Calculated properties

1. low-cristobalite SiO₂(101) with 4.9 single silanol groups per square nanometre, reaction O-Cu(dmap)* + N2H4 → O-Cu(NHNH2)* + Hdmap (co-reactant's ligand exchange; following O-H* + Cu(dmap)2 → O-Cu(dmap)* + Hdmap; the grafted Cu is bonded to one O and one OH of the surface; dmap = 1-dimethylamino-2-propoxo), 1.63 nm² cell: rev-vdW-DF2//r²SCAN+rVV10 (remark: r2SCAN+rVV10 missed its lab check on barriers; a lower path may exist; the reference surface relaxed to a lower form) activation barrier (from the adsorbed state) 0.84 eV, transition-state energy (relative to the separated reactants) -0.05 eV, reverse barrier (from the adsorbed products) 0.27 eV, overall barrier (largest rise from any state to a later one, desorption included) 1.55 eV
2. (0001) face of β-Si₃N₄ bearing 6.0 NH₂ and 6.0 NH per 100 Å², reaction N-InMe2* + N2H4 → N-InMe(NHNH2)* + CH4 (co-reactant's ligand exchange; following N-H* + InMe3 → N-InMe2* + CH4; the grafted In is bonded to one N and two NH2 of the surface), 1.50 nm² cell: r²SCAN+rVV10 (remark: this method missed its lab check on barriers; other bonds change too) activation barrier (from the adsorbed state) 1.46 eV
3. otherwise clean Si(001)-2×1, with its top layer of Ge, reaction C3H7* → H* + C3H6(g) (β-hydride elimination; the group's β H atom goes to a surface Ge atom that is two bonds from its site) at the two atoms of one dimer (Ge-C3H7 and Ge-H), 2.36 nm² cell: HSE06-D3(BJ)//r²SCAN+rVV10 (remark: not checked against measurements; a spin crossing wasn't calculated; a state with two lone dangling bonds may have a lower, spin-polarized form) activation barrier 1.76 eV, reverse barrier (from the adsorbed products) 0.57 eV, overall barrier (largest rise from any state to a later one, desorption included) 2.02 eV
4. Ge(111), with one H on each top Ge atom, etch step I(g) → I (on its neighbour Ge), with the surface's Ge-Ge parted (the first reaction of I• near the Ge-Ge back bond of (*Ge)GeI3; once the site has reacted with 2 HI), 1.25 nm² cell: rev-vdW-DF2//r²SCAN+rVV10 (remark: r2SCAN+rVV10 missed its lab check on barriers; a barrierless path may exist; another bond may react more easily; its electronic state is in doubt; semilocal DFT tends to lower or remove radicals' barriers) activation barrier (from the adsorbed state) 0.01 eV, reverse barrier 0.77 eV